## cyclo[CCHCH(O)CHCHCH] adsorbed on W(110)
rev-vdW-DF2 results
remark: this method missed its lab check
ΔE_form with H2O, CH4 and H2 gases as the energy reference: 4.01 eV

## amorphous indium gallium zinc oxide (In:Ga:Zn = 5:1:6 in atomic ratio) with interstitial fluorine, fluoride site at q = -1, bond lengths F–In 2.09 Å and F–Zn 2.09 Å, EF at the CBM, referenced to ½F2
DD-PBE0 results
remark: a learned potential made the glass; not checked against measurements; one site in one model
energy required to form the defect in charge state -1: -3.34 eV

## CHCHCO adsorbate on Co(0001)
r2SCAN+rVV10//rev-vdW-DF2 results
remark: the same calculation in rev-vdW-DF2 missed its lab check
ΔE_form with CH4, H2O and H2 gases as the energy reference: 4.15 eV

## surface vacancy in fcc Ir(210), larger supercell (180 sites), unreconstructed surface
GGA-PBEsol results
remark: not checked against measurements; this ideal face wouldn't be stable in equilibrium
formation energy referenced to the bulk: -0.21 eV

## atomic Ni adsorbed on Ni-terminated δ-Ni2Si(100) (axes b < a < c)
RPBE//rev-vdW-DF2 results
remark: the same calculation in rev-vdW-DF2 missed its lab check
formation energy relative to the Ni bulk phase: -0.08 eV

## N vacancy near the Si3N4/Al0.25Ga0.75N interface, polar faces of Al0.25Ga0.75N, 4.0 Å into amorphous Si3N4 from interface 2 (N face, (000-1), of Al0.25Ga0.75N), site bonded to 3 Si, EF at the Al0.25Ga0.75N VBM, relative to N2 molecules
HSE results
remark: one site in one model; not checked against measurements
formation energy of the +2 charge state: -2.53 eV
formation energy of the +1 charge state: -1.08 eV
formation energy of the 0 charge state: 2.85 eV

## interstitial O2 in a-InGaZnO with In:Ga:Zn = 4:2:3, at a site beside a void where it rests at charge 0 as a triplet O2 molecule, with O bonded to Zn at 2.35 Å, and O bonded to Zn at 2.41 Å, Fermi level at the conduction band minimum, against O2 gas
HSE06 (relaxed in HSE06) results
remark: a learned potential made the glass; not checked against measurements, and a related check on crystals missed; without dispersion; one site in one model
energy required to form the defect in charge state 0: 1.48 eV
energy required to form the defect in charge state -1: 1.01 eV
energy required to form the defect in charge state -2: 1.22 eV

## Ti(N(CH3)2)3Cp adsorbed on N/Ti-terminated TiN(100)
RPBE//rev-vdW-DF2 results
remark: the same calculation in rev-vdW-DF2 missed its lab check
formation energy relative to gas-phase Ti(N(CH3)2)3Cp: 0.73 eV
ΔE_form (ref. Ti(s), CH4(g), NH3(g), H2(g)): 12.55 eV

## BBB adsorbate on the Al/Ir-terminated IrAl(110) facet
RPBE//rev-vdW-DF2 results
remark: the same calculation in rev-vdW-DF2 missed its lab check
formation energy (reference species: BH3(g), H2(g)): -1.76 eV

## substitutional F at the O site in amorphous InGaZnO4, on the site of the oxygen atom that had bonds of 1.81, 2.00 and 2.10 Å to Ga, Zn and In, EF at the bottom of the conduction band, with respect to ½F2 and ½O2
HISS results
remark: a learned potential made the glass; not checked against measurements; one site in one model; includes a lasting rearrangement of the glass
energy required to form the defect in charge state -1: 0.37 eV

## CCHCHCHC adsorbate on Ru(10-11)
r2SCAN+rVV10//rev-vdW-DF2 results
remark: the same calculation in rev-vdW-DF2 missed its lab check
formation energy (reference species: CH4(g), H2(g)): 4.00 eV

## missing O atom near the interface of amorphous HfO2 with amorphous In3GaZn2O8, z = 1.1 Å into a-HfO2 (z = 0 at interface 1), bonding neighbors: 2 Hf, 1 Zn, EF = 0 at the a-In3GaZn2O8 VBM, O2 molecules as chemical potential reference
HISS results
remark: one site in one model; not checked against measurements
formation energy of the 0 charge state: 5.23 eV

## Nb(CO)4* on Si-terminated NbSi2(10-12)
optB88-vdW//rev-vdW-DF2 results
remark: the same calculation in rev-vdW-DF2 missed its lab check; the surface itself rearranges
ΔE_form (ref. Nb(s), CH4(g), H2O(g), H2(g)): 5.29 eV

## Si-terminated MoSi2(10-11) slab (hexagonal bulk structure) with SiClN(CH3)2 adsorbed
r2SCAN+rVV10//rev-vdW-DF2 results
remark: the same calculation in rev-vdW-DF2 missed its lab check
ΔE_form against gas-phase CH4, NH3, SiH4, HCl and H2: -0.78 eV

## F on O's site in amorphous In-Zn oxide (In:Zn = 1:5), mean over sites, Fermi level at the conduction band minimum, against ½F2 and ½O2
HSE results
remark: a learned potential made the glass; not checked against measurements; some of its traps are shallow in r2SCAN, and may ionise in a larger cell
energy required to form the defect in charge state -1: 0.74 eV

## CHCHCHC(C)C adsorbed on Ni/Si-terminated NiSi(111)
r2SCAN+rVV10//rev-vdW-DF2 results
remark: the same calculation in rev-vdW-DF2 missed its lab check
formation energy (reference species: CH4(g), H2(g)): 9.00 eV

## adsorbed MoCl on Mo(110) with preadsorbed Cl at 7.1 atoms/nm², slab cell with a surface area of 1.12 nm²
r2SCAN+rVV10//rev-vdW-DF2 results
remark: the same calculation in rev-vdW-DF2 missed its lab check on clean surfaces
formation energy (reference species: Mo(s), HCl(g), H2(g)): 0.11 eV
weakening of adsorption relative to the clean surface (positive if weaker): 0.91 eV

## Ru(CH3C(CH2)CH3)Cl3 on the Al termination of RuAl(100)
optB88-vdW//rev-vdW-DF2 results
remark: the same calculation in rev-vdW-DF2 missed its lab check
ΔE_form (ref. Ru(s), CH4(g), HCl(g), H2(g)): -1.89 eV

## interstitial H near the interface of Al2O3 on 4H-SiC(0001), 3.7 Å into the amorphous Al2O3 from interface 1, the Si face, (0001), of 4H-SiC against Al2O3, bonded to 1 O at charge +1, bonded to 2 Al at charge -1, Fermi level at the VBM of 4H-SiC, against H2 molecules
HISS results
remark: one site in one model; its depth differs with its charge; not checked against measurements
formation energy of the +1 charge state: -2.09 eV
formation energy of the -1 charge state: 3.10 eV

## CH3C(CH)NCCH3 adsorbed on Si-terminated CoSi2(111)
r2SCAN+rVV10//rev-vdW-DF2 results
remark: the same calculation in rev-vdW-DF2 missed its lab check
ΔE_form with CH4, NH3 and H2 gases as the energy reference: 5.38 eV

## CHC(O)O adsorbed on Rh(211)
r2SCAN+rVV10//rev-vdW-DF2 results
remark: the same calculation in rev-vdW-DF2 missed its lab check; the slab's lower magnetic state isn't used
ΔE_form with CH4, H2O and H2 gases as the energy reference: 2.59 eV

## Ta(CO)4 adsorbed on Si-terminated TaSi2(10-12)
RPBE//rev-vdW-DF2 results
remark: the same calculation in rev-vdW-DF2 missed its lab check; the surface itself rearranges
ΔE_form (ref. Ta(s), CH4(g), H2O(g), H2(g)): 7.61 eV

## SiOCH(CH3)2 on the Si-terminated (111) surface of C54-phase TiSi2
RPBE//rev-vdW-DF2 results
remark: the same calculation in rev-vdW-DF2 missed its lab check
formation energy w.r.t. CH4(g) + H2O(g) + SiH4(g) + H2(g): 2.39 eV

## missing O atom near the interface of amorphous Al2O3 with amorphous InGaZnO4, 3.9 Å from interface 2 in a-InGaZnO4, coordinated by 3 Ga and 1 Zn, EF at the a-InGaZnO4 VBM, chemical potential referenced to O2 molecules
r²SCAN results
remark: one site in one model; an unsure charge correction; not checked against measurements
formation energy of the +1 charge state: 2.42 eV